formula & method & VBM of GaN relative to GaSe [eV] & CBM of GaN relative to GaSe [eV] \\
\hline
hexagonal GaN(0001)A/ε-GaSe(0001) heterojunction & r2SCAN+rVV10 with HSE06 band edges & -2.27 & -0.85 \\